Computed values

1. interstitial oxygen in a stack of amorphous HfO<sub>2</sub> sandwiched between TaN(001) electrodes with 4.8 more O atoms per nm², 2.2 Å from the outermost atomic plane of the electrode at interface 1, 8.0×10¹³ cm⁻²: PBEsol (remark: one site in one model; only its sign was checked against measurements) ΔΦ<sub>B</sub>,n (> 0 when the effective work function increases) 0.12 eV
2. Ta in place of Si in the a-SiO<sub>2</sub> stack between TaN(001) electrodes, with an added 4.0 O/nm², interface 1, 2.2 Å from the electrode's outer plane, site bound to 4 O, 8.0×10¹³ /cm²: PBEsol (remark: one site in one model; the defect moves or rebonds away from this site; includes another atom's leaving its site; another form of the defect shifts it differently; only its sign was checked against measurements) ΔΦ<sub>B</sub>,n (> 0 when the effective work function increases) -0.05 eV
3. O vacancy in amorphous ZrO<sub>2</sub> stack with Pt(111) electrodes, at interface 2, 2.1 Å away from the last atomic plane of the electrode, bonded to 1×Pt and 3×Zr, 9.9×10¹³ cm⁻²: HSE06 (remark: one site in one model; includes a wider rearrangement of the stack; run without spin; only its sign was checked against measurements) ΔΦ<sub>B</sub>,n (> 0 when the effective work function increases) -0.17 eV
4. substitutional La on the Ru site in the Ru(0001)/amorphous SiO<sub>2</sub>/Ru(0001) stack with 1.1 extra O atoms per nm², at interface 1, 1.2 Å away from the last atomic plane of the electrode, bonded to 1×O and 9×Ru, 10.5×10¹³ cm⁻²: LAK (remark: one site in one model; the defect moves or rebonds away from this site; another form of the defect shifts it differently; only its sign was checked against measurements) ΔΦ<sub>B</sub>,n (> 0 when the effective work function increases) -0.70 eV
5. Al at Hf's lattice site in an m-HfO<sub>2</sub>(001) stack between Ti<sub>3</sub>AlC(001) electrodes, interface 1, 2.8 Å from the electrode's outer plane, site bound to 6 O, 7.5×10¹³ /cm²: PBEsol (remark: one site in one model; the oxide holds a little charge at the Fermi level; only its sign was checked against measurements) ΔΦ<sub>B</sub>,n (> 0 when the effective work function increases) 0.14 eV
6. La on Al's site in a stack of amorphous Al2O3 between Mo(110) electrodes, 2.7 Å from the electrode's outer plane at interface 1, at a site bonded to 4 O, 8.9×10¹³ per cm²: r²SCAN (remark: one site in one model; includes a wider rearrangement of the stack; only its sign was checked against measurements) ΔΦ<sub>B</sub>,n (> 0 when the effective work function increases) 0.15 eV
7. V_O in a TiN(001)-electrode stack of amorphous HfO<sub>2</sub>, in a-HfO<sub>2</sub>, 4.3 Å from the outermost atomic plane of the electrode at interface 2, coordinated by 3 Hf, 8.6×10¹³ cm⁻²: HSE06 (remark: one site in one model; only its sign was checked against measurements) ΔΦ<sub>B</sub>,n (> 0 when the effective work function increases) 0.00 eV
8. Ti on Al's site in a stack of amorphous Al2O3 between TiN(001) electrodes, 2.0 Å from the electrode's outer plane at interface 1, at a site bonded to 4 O, 8.6×10¹³ per cm²: r²SCAN (remark: one site in one model; the defect moves or rebonds away from this site; includes a wider rearrangement of the stack; another form of the defect shifts it differently; only its sign was checked against measurements) ΔΦ<sub>B</sub>,n (> 0 when the effective work function increases) 0.58 eV
9. Cl_O in an amorphous-Al<sub>2</sub>O<sub>3</sub> stack between TaN(001) electrodes carrying 4.8×10¹⁴ additional O per cm², at interface 1, 2.0 Å away from the last atomic plane of the electrode, bonded to 2×Al and 1×Ta, 8.0×10¹³ cm⁻²: r²SCAN (remark: one site in one model; only its sign was checked against measurements) ΔΦ<sub>B</sub>,n (> 0 when the effective work function increases) -0.15 eV
10. W on Hf's site in a stack of orthorhombic Hf0.5Zr0.5O2 between W(001) electrodes, 1.7 Å from the electrode's outer plane at interface 1, at a site bonded to 6 O, 7.5×10¹³ per cm²: LAK (remark: one site in one model; the defect moves or rebonds away from this site; includes another atom's leaving its site; another form of the defect shifts it differently; only its sign was checked against measurements) ΔΦ<sub>B</sub>,n (> 0 when the effective work function increases) 0.28 eV
11. O_i defect in an MIM stack, Pt(111)/a-Al<sub>2</sub>O<sub>3</sub>/Pt(111), 1.5 Å from the outermost atomic plane of the electrode at interface 2, 9.9×10¹³ cm⁻²: HSE06 (remark: one site in one model; includes a wider rearrangement of the stack; run without spin; only its sign was checked against measurements) ΔΦ<sub>B</sub>,n (> 0 when the effective work function increases) 0.05 eV
12. an O vacancy in a stack of amorphous HfO2 between Pt(111) electrodes, 2.1 Å from the electrode's outer plane at interface 2, at a site bonded to 2 Hf + 1 Pt, 9.9×10¹³ per cm²: r²SCAN (remark: one site in one model; only its sign was checked against measurements) ΔΦ<sub>B</sub>,n (> 0 when the effective work function increases) 0.02 eV